Calculated properties

At the DFT-PBEsol level, the (11-20) facet of ordered Ca₂AgIn₀.₅Ga₀.₅ (space group R-3m, #166) (thickness t = 10.4 Å) shows a work function of 3.15 eV.
At the MACE-MPA-0 (machine-learned potential) level, MnFe₃CoNi (space group P4mm, #99) shows a lowest optical phonon frequency at Γ (imaginary shown as negative) of 94.36 cm⁻¹.